Computed values

transition-state theory on PBEsol predicts that a single Ru adatom on Cu(100) with Mn in a quarter of its top layer (remark: not checked against measurements; functionals disagree on its spin; the added element's arrangement is assumed; the prefactor is assumed, and may be tenfold off) has a rate per path of exchange with a surface atom (25 °C) of 0.015 s⁻¹, a rate per path of exchange with a surface atom (100 °C) of 11 s⁻¹, a rate per path of exchange with a surface atom (250 °C) of 23000 s⁻¹ and a rate per path of exchange with a surface atom (400 °C) of 1.5e+06 s⁻¹.